Simulation summary

Calculations on rhombohedral In3Al4P4Bi3 (R3m) with DFT (PBEsol) yield a calculated band gap of 0.0 eV. Calculations on tetragonal CoCaGe (P4/nmm) (at a pressure of 9 GPa) with DFT (PBEsol) yield a volume of 16 Å³/atom. With TASK, we obtain for orthorhombic Zn2PbO3 (Immm) a mean electron mass of 0.83 m_e. With DFT (PBEsol), we obtain for orthorhombic NiCo2Fe5 (Cmm2) (under uniaxial strain of +1% in the [100] direction) a lattice constant a of 2.838 Å, a lattice constant b of 3.910 Å, a lattice constant c of 15.68 Å, a density of 8.700 g/cm³, a mean distance to the nearest neighbour of 2.410 Å and a shortest distance from Fe to its first shell of neighbours of 2.409 Å. With GFN1-xTB (tight binding), we obtain for orthorhombic MoNb2ZrS8 (Imm2) a density of states within about 0.4 eV of the Fermi level of 0.750 states/eV per atom. With SOGGA11, we obtain for hexagonal Sn2CdNiU2 (P-6m2) (remark: doubtful) a volume of 22 Å³/atom. With MACE-MPA-0+D3(BJ) (machine-learned potential), we obtain for rhombohedral Ga2In5PSb6 (R3m) (biaxially strained by -1% in the (0001) plane) an energy relative to the unstrained cell of 1.826 meV/atom and a mean in-plane stress, positive in tension of -0.933 GPa. Calculations on triclinic Sn2Ag5 (P-1) with DFT (r2SCAN) yield a lattice constant a of 5.128 Å, a lattice constant b of 5.139 Å, a lattice constant c of 5.432 Å, a density of 9.488 g/cm³, a mean distance to the nearest neighbour of 2.908 Å and a shortest distance from Ag to its first shell of neighbours of 2.868 Å.